Simulation summary

Formula	Case	Method	Remark	Atoms-in-molecules (AIM) charge of the reacting O atom at the transition state [e]	Atoms-in-molecules (AIM) charge of the reacting Mo atom at the transition state [e]	Atoms-in-molecules (AIM) charge of the reacting C atom at the transition state [e]
amorphous Al2O3 surface bearing 7.2 OH groups per nm²	reaction Mo(CO)6 → Mo(CO)5* + CO at a full inhibitor layer of pivalic acid (bound by tBuCOOH + OH* → C5H9O2* + H2O; 3.6 per nm²), less one molecule per cell,, 1.11 nm² cell	r²SCAN+rVV10	one patch of a glass that a learned potential made; the slab has a lower form	-1.42	1.43	1.18